DFT results

compound	space group	method	remark	enthalpy of formation [eV per atom]
WHfS3Se	P3m1	DFT-HSE06	doubtful: it includes the strain energy of another functional's geometry	-1.00
In2Al2NAs3	P3m1	DFT-PBEsol	-	-0.14
Ca4AuCu	I422	DFT-r2SCAN	-	-0.32
In4N2PAs	Cm	DFT-PBEsol	-	0.11